DFT-PBEsol gives MgGeSi2O7 in #5 a volume per atom of 10.4 A^3/atom.
DFT-PBE gives A-type Gd2O3 a largest atomic spin magnetic moment of 6.899 Bohr magnetons.
DFT-PBEsol predicts that ordered Ga0.75Al0.25N in #156 has an a of 3.164 angstrom, a unit cell dimension c of 10.28 angstrom, a D_calc of 5.445 g/cc, an average distance from each atom to its closest neighbor of 1.924 angstrom, a smallest first-neighbour distance of nitrogen of 1.896 angstrom and a longest N–X distance (X = first-shell neighbor) of 1.959 angstrom.
DFT-PBE predicts that γ-Ni has a density of electronic states g(E) within roughly 0.2 eV on either side of the Fermi level of 1.700 states/eV per atom, an average Fermi velocity of 2.770 10⁵ m/s, a spin polarization around the Fermi energy of -79.83 %, a G_VRH of 93.21 GPa, a Hill-averaged Young's modulus of 241.2 GPa and a C11 of 273.1 GPa. When it is measured, the shear modulus is 78 GPa (approximate value), the Young's modulus is 207 GPa (bulk) and the C11 is 251 GPa (fcc, single crystal).
PET-OMAD-S (machine-learned potential) gives SnSi5 in P3m1 a bulk modulus B of 76 GPa.
DFT-PBE gives Ge2Bi2Te5 in Cm (+3% biaxial strain in the (010) plane, other dimensions held) an average distance from each atom to its closest neighbor of 2.873 angstrom, a smallest first-neighbour distance of bismuth of 2.948 angstrom and a longest Bi–X distance (X = first-shell neighbor) of 3.574 angstrom.
CHGNet 0.3.0 (machine-learned potential) predicts that InAl5N6 in Cm (+2.4% biaxial strain in the (100) plane) has an energy relative to the unstrained structure of 9.669 meV per atom and an average in-plane stress (σ_xx + σ_yy)/2 (tensile > 0) of 5.590 GPa.
DFT-r2SCAN gives La2Pd3IrSn4 in #99 a density of electronic states g(E) within roughly 0.2 eV on either side of the Fermi level of 0.543 states/eV per atom.
EAM (force field) gives MoNiCu in #156 a lowest q = 0 optical phonon frequency ν_opt (minus sign if imaginary) of 65.98 cm-1.
SCC-DFTB (tight binding) predicts that Si in #166 (at a pressure of 10 GPa) has a computed E_g of 0.00 eV. When Si (diamond-type) at ambient pressure is measured, the band gap is 1.1 eV (indirect).
DFT-PBEsol gives KScCo2O6 in #123 (constrained to the KYCo2O6 lattice) an average distance from each atom to its closest neighbor of 1.997 angstrom and an average distance from the Sc site to its 12 nearest neighbors of 2.506 angstrom.
PET-OMAD-S (machine-learned potential) gives Hf5CN4 in #166 ((0001) plane strained biaxially by +2%) an energy relative to the unstrained structure of 12.76 meV per atom and an average in-plane stress (σ_xx + σ_yy)/2 (tensile > 0) of 8.467 GPa.
DFT-PBE gives MnFePd3Ni3 in #99 ((001) plane strained biaxially by -1%) a net magnetization of 1.19 μB per atom.
DFT-r2SCAN predicts that Si2GeO6 in #21 ((001) plane strained biaxially by +2%) (remark: doubtful) has a harmonic average of the effective mass of holes over crystal directions of 2.813 m₀ and an energy relative to the unstrained structure of 4.068 meV per atom.
DFT-PBEsol gives WCrO6 in #123 (constrained to the WMoO6 lattice) a density of electronic states g(E) within roughly 0.2 eV on either side of the Fermi level of 0.434 states/eV per atom, a spin polarization around the Fermi energy of -30.07 % and a largest atomic spin magnetic moment of 0.188 Bohr magnetons.
MACE-MPA-0 (machine-learned potential) gives MoNb2CN2 in #187 a lowest q = 0 optical phonon frequency ν_opt (minus sign if imaginary) of 104.7 cm-1.
GLLB-SC predicts that ordered GaP0.5As0.5 in #8 has a computed minimum direct energy gap of 1.515 eV. Experimentally, GaP0.5As0.5 (alloy, F-43m) has a smallest direct gap of 2.04 eV (polycrystal, 1e+17 carriers per cm³, 300 K, electroreflectance).
DFT-PBE predicts that a sheet of WMoSe4 (+1.2% biaxial strain in its plane) has an E_vac − E_VBM of 5.23 eV.
DFT-PBE gives In4Sb3N in P-43m a density of electronic states g(E) within roughly 0.2 eV on either side of the Fermi level of 0.389 states/eV per atom.
PET-OMat-S (machine-learned potential) gives Cu6InBi in #25 (+3.6% (001) biaxial strain, out-of-plane dimension fixed) an energy relative to the unstrained structure of 23.24 meV per atom and an average in-plane stress (σ_xx + σ_yy)/2 (tensile > 0) of 6.140 GPa.
PET-MAD-S 1.6 (machine-learned potential) gives AgInAsCl in #156 ((0001) plane strained biaxially by +2%) a lowest q = 0 optical phonon frequency ν_opt (minus sign if imaginary) of 23.67 cm-1.
DFT-PBEsol predicts that ordered Ta0.5Nb0.5P in #44 (+1.5% (001) biaxial strain, out-of-plane dimension fixed) has an energy relative to the unstrained structure of 10.74 meV per atom and an average in-plane stress (σ_xx + σ_yy)/2 (tensile > 0) of 7.407 GPa.
DFT (LDA) predicts that ordered Mg0.5Zn0.5O in #115 ((100) plane strained biaxially by -1.2%) has a volume per atom of 11.5 A^3/atom.
DFT-r2SCAN gives Hf3CrN4 in C2/m (on the lattice of Ti3CrN4) a net magnetization of 0.14 μB per atom.